Computed values

Task: estimate the r2SCAN+rVV10 result for Sn3Pb3Se5Te (space group P3m1) (remark: doubtful: it includes the strain energy of another functional's geometry).
Answer: formation energy per atom -0.5 eV/atom

Q: What does DFT-PBEsol give for VGe2 (space group Fddd)?
A: The formation energy per atom is -0.2 eV/atom.